{"compound": "MoSe4Sn", "space_group": "#187", "system": "+1.5% biaxial strain in the (0001) plane", "method": "rev-vdW-DF2", "DOS within ~0.2 eV of E_F [states/eV per atom]": 0.305}
{"compound": "CrSe4Ta", "system": "nanosheet, +1.6% uniaxial strain along a shortest lattice vector", "method": "optB88-vdW", "DOS within ~0.2 eV of E_F [states/eV per atom]": 0.357, "spin polarisation in the vicinity of the Fermi level [%]": 10.28, "maximum local spin moment [μB]": 2.556}